## Nb2Co2GaSb (space group #122)
PET-OMat-S (machine-learned potential) results
compression modulus: 163 GPa

## YHBr2 (space group #194)
PET-MAD-S 1.6+D3(BJ) (machine-learned potential) results
compression modulus: 29 GPa

## BaSrH3Cl (space group #12)
PET-OMat-S (machine-learned potential) results
compression modulus: 33 GPa

## Ir2CoNiGe8 (space group I4/mmm)
PET-OMat-S (machine-learned potential) results
compression modulus: 129 GPa

## TiSnSe2Te2 (space group #12)
PET-MAD-S 1.6 (machine-learned potential) results
remark: doubtful: it relaxed to a cell whose proportions differ from the given one's by over 8%
compression modulus: 20 GPa

## Cu4TiTe2S2 (space group Fmm2)
PET-OMAD-S (machine-learned potential) results
compression modulus: 71 GPa

## CdHg2Zn2Se5 (space group #160)
PET-OMAD-S (machine-learned potential) results
compression modulus: 54 GPa

## Ca2PI (space group #164)
DFT (PBEsol) results
compression modulus: 34 GPa

## YScN2 (space group P3m1)
PET-OMat-S (machine-learned potential) results
compression modulus: 171 GPa

## In4As2PSb (space group #82)
DFT (PBEsol) results
compression modulus: 54 GPa

## NaAg3ZrSe4 (space group #215)
hybrid DFT (HSE06) results
compression modulus: 29 GPa

## HfPdAgSi2 (space group #119)
PET-OMat-S (machine-learned potential) results
compression modulus: 147 GPa

## AgCuAl2 (space group #25)
PET-OMAD-S (machine-learned potential) results
compression modulus: 105 GPa

## La2SbTe (space group #166)
hybrid DFT (HSE06) results
compression modulus: 57 GPa

## Li4Rh4PbSi3 (space group I4mm)
DFT (PBEsol) results
compression modulus: 60 GPa

## In2SnTe5 (space group #1)
DFT (PBEsol) results
compression modulus: 17 GPa

## Au3Hg2 (space group #139)
DFT (PBEsol) results
compression modulus: 127 GPa

## LaSc2H3At6 (space group #8)
rVV10 results
compression modulus: 29 GPa

## ZrCuSn (space group #187)
DFT (PBEsol) results
compression modulus: 121 GPa

## MgCdZn2O4 (space group #119)
DFT (PBEsol) results
compression modulus: 166 GPa

## Ba2BiNbO6 (space group C2/m)
MACE-MPA-0+D3(BJ) (machine-learned potential) results
compression modulus: 130 GPa

## Cd5Hg3S8 (space group #156)
PET-MAD-S 1.6+D3(BJ) (machine-learned potential) results
compression modulus: 61 GPa

## Sc6Ni2RuIr3 (space group #12)
MACE-MPA-0 (machine-learned potential) results
compression modulus: 145 GPa

## HfW4VN6 (space group #156)
DFT (PBEsol) results
remark: not the ground state; doubtful
compression modulus: 358 GPa

## CrAlH6 (space group R-3)
HSE12s results
compression modulus: 27 GPa

## rock-salt cadmium selenide
PET-OMAD-S (machine-learned potential) results
compression modulus: 66 GPa
expt.: bulk modulus = 74 GPa (6-coordinate, high-pressure phase)

## HgZn2CdSSe3 (space group #8)
Stillinger-Weber (force field) results
compression modulus: 64 GPa

## Cd4ZnSe2Te3 (space group #44)
DFT (PBEsol) results
compression modulus: 47 GPa

## Na2TlBiI3Br3 (space group #1)
PET-OMat-S (machine-learned potential) results
compression modulus: 11 GPa

## Ca4PBr5 (space group #12)
PET-OMat-S (machine-learned potential) results
compression modulus: 21 GPa

## Sr4AsSe2I (space group P2/m)
PET-OMat-S+D3(BJ) (machine-learned potential) results
compression modulus: 38 GPa

## V3Mo2Pd (space group #123)
DFT (PBEsol) results
compression modulus: 226 GPa